Simulation summary

Within WC, Cu6PdPt in Fm-3m, #225 (remark: doubtful: it includes the strain energy of another functional's geometry) is found to have a ΔE_mix vs. Pm-3m PtCu3 and Pm-3m PdCu3 of -4.957 meV per atom.